1. AgCuZn2 (I-4m2): HSE06 hybrid DFT theoretical energy band gap 0.00 eV
2. Cs2KIrH6 (Fm-3m): DFT (PBEsol) theoretical energy band gap 2.65 eV